Computed values

| Formula | Case | Method | Remark | Uncorrected reaction energy for oxygen loss from the stoichiometric interface, referred to O2 at 0 K [eV per O removed] |
|---|---|---|---|---|
| shorted metal-ferroelectric-metal structure of Pca2_1 HfO2(111) with Ru(0001) as top and bottom electrodes | 6 cation planes thick, hcp Ru strained to fit the film, abrupt single-domain model, polarization counted from cubic fluorite, with 1 O removed for each outermost cation at its top interface, polarized away from the top interface | RPBE on r2SCAN+rVV10 geometries | not checked against measurements; includes any change in the interface's reconstruction | 3.40 |